Compound; Symmetry; System; Theory; Result; measured
TmMg3TlPb3; R-3m; -; r2SCAN meta-GGA; "density 8.48 g/cm³; energy above competing phases 60 meV/atom; states at Fermi level 0.32 per eV per atom"; -
2D layered perovskite Cs3Sb2I9; -; -; r2SCAN+rVV10; "density 4.70 g/cm³; energy above competing phases -49 meV/atom; cohesive energy 2.53 eV/atom"; -
K2ThSe3; No. 12; -; r2SCAN meta-GGA; "density 4.66 g/cm³; cohesive energy 4.41 eV/atom"; -
Li2BeGeS4; No. 82; -; r2SCAN meta-GGA; "density 2.52 g/cm³; energy above competing phases -13 meV/atom"; -
Na3Li2Ni3N3; P-62m; -; r2SCAN meta-GGA; "density 3.23 g/cm³; energy above competing phases -4 meV/atom; cohesive energy 3.44 eV/atom; states at Fermi level 0.28 per eV per atom"; -
CsAuSb; No. 12; -; r2SCAN meta-GGA; "density 6.91 g/cm³; cohesive energy 2.76 eV/atom"; -
Th(PO4)F; No. 14; -; r2SCAN meta-GGA; "density 6.24 g/cm³; cohesive energy 6.48 eV/atom"; -
RbAuO2; No. 63; -; r2SCAN+rVV10; "density 6.34 g/cm³; cohesive energy 3.48 eV/atom"; density 6.2 g/cm³ (KCuO2 type, X-ray diffraction)
K2Sc2GeTe5; No. 160; -; r2SCAN+rVV10; "density 4.70 g/cm³; energy above competing phases 17 meV/atom; cohesive energy 3.86 eV/atom"; -
BaMg2TeO6; No. 163; -; r2SCAN meta-GGA; "density 4.57 g/cm³; energy above competing phases 21 meV/atom; cohesive energy 4.84 eV/atom"; -
CaFeF6; No. 2; -; r2SCAN+U; density 3.16 g/cm³; -
Cs2U3Si2O13; No. 166; -; r2SCAN+U; density 6.00 g/cm³; -
CsCrCl3; No. 63; -; r2SCAN+U+rVV10; "density 3.54 g/cm³; energy above competing phases 13 meV/atom"; -
LiEu2IrO6; P21/c; -; DFT (PBE); "density 8.21 g/cm³; energy above competing phases -40 meV/atom; cohesive energy 5.23 eV/atom; states at Fermi level 1.25 per eV per atom"; -
Pt2CuZn; No. 166; nonmagnetic calculation; r2SCAN meta-GGA; "density 15.74 g/cm³; cohesive energy 4.59 eV/atom; states at Fermi level 0.17 per eV per atom"; -
Ca2FeTaO6; No. 14; -; r2SCAN+U; "density 5.86 g/cm³; energy above competing phases -22 meV/atom"; -
NaCrGe2O6; C2/c; -; r2SCAN meta-GGA; "density 4.60 g/cm³; energy above competing phases -2 meV/atom; cohesive energy 4.97 eV/atom"; -
LiMgFeO3; No. 44; -; r2SCAN+U; "density 4.14 g/cm³; energy above competing phases 8 meV/atom"; -
U3CuSb5; No. 193; -; r2SCAN+rVV10; "density 10.35 g/cm³; energy above competing phases 93 meV/atom; cohesive energy 4.46 eV/atom; states at Fermi level 0.91 per eV per atom"; -
Al7O3N5; No. 160; -; r2SCAN meta-GGA; "density 3.41 g/cm³; energy above competing phases 83 meV/atom; cohesive energy 5.95 eV/atom"; Al7O3N5 (21R, R-3m): density 3.316 g/cm³ (calculated from lattice parameters)
Hg2Pd3VSe6; No. 164; -; r2SCAN meta-GGA; "density 8.18 g/cm³; energy above competing phases 27 meV/atom; cohesive energy 3.22 eV/atom; states at Fermi level 0.23 per eV per atom"; -
WCl3; R-3c; -; r2SCAN+U; density 5.27 g/cm³; -
Mn2Th4As3N4; I4/mmm; -; r2SCAN meta-GGA; "density 8.49 g/cm³; energy above competing phases 2 meV/atom; cohesive energy 6.00 eV/atom; states at Fermi level 0.20 per eV per atom"; -
LiPt2Be; No. 123; -; r2SCAN meta-GGA; "density 14.34 g/cm³; cohesive energy 4.89 eV/atom; states at Fermi level 0.227 per eV per atom"; -